r2SCAN run on S on As's site with added H near the interface of Al2O3 on As-terminated In0.5Ga0.5As(001), in the In0.5Ga0.5As, 4.0 Å away from interface 1 with Al2O3, top (001) face, arsenic termination (remark: one site in one model; one charge is only metastable; its depth differs with its charge; the same calculation in HSE06 missed its lab check) finished: defect transition level (+2/+1) above EV of In0.5Ga0.5As = 0.47 eV, defect transition level (+2/0) above EV of In0.5Ga0.5As = -0.05 eV